First-principles data

Hf3ZrO8 in P1, #1
functional: HSE06 hybrid DFT
remark: doubtful: it includes the strain energy of another functional's geometry
mixing energy relative to HfO2 and ZrO2 in the P21/c structure: 0.716 meV atom⁻¹

HfZrO4 in Pc, #7
functional: revPBE
remark: doubtful: it includes the strain energy of another functional's geometry
mixing energy relative to HfO2 and ZrO2 in the P21/c structure: 0.533 meV atom⁻¹